Computed values

| Crystal | Symmetry | Case | Functional | Result |
|---|---|---|---|---|
| Pt2CuAl5 | Pm, monoclinic | (010) biaxial strain, ε = -1.5% | r2SCAN meta-GGA | distance from copper to the furthest atom in its first coordination sphere 3.109 Å; lattice strain perpendicular to the (010) planes 3.000 % |
| CoCuSi2 | Pmn21 | -1.5% biaxial strain in the (100) plane | DFT (PBE) | distance from copper to the furthest atom in its first coordination sphere 2.708 Å |
| AgCuHgI4 | P222 | - | DFT (PBE) | distance from copper to the furthest atom in its first coordination sphere 2.635 Å |
| AgCuAs2S2 | Pmn21, orthorhombic | - | DFT (PBE) | distance from copper to the furthest atom in its first coordination sphere 2.455 Å |